Simulation summary

Formula	Symmetry	Method	Remark	Mean density of states in a window of roughly ±0.4 eV centred on E_F [states/eV per atom]	DOS spin polarization near E_F [%]
AlCo4Fe2In	R-3m	r2SCAN	doubtful: the average over energy may be far from the value at the Fermi level itself, and can even change the other way	0.375	-7.24